Simulation summary

* Ru (P63/mmc), boron interstitial (B(i)), lowest-energy site, B coordinated by 6 Ru, relative to α-rhombohedral B: RPBE on rescaled r2SCAN geometries (remark: the same calculation in r2SCAN missed its lab check on heats of solution) energy of solution ΔE_sol (ZPE not included) 0.82 eV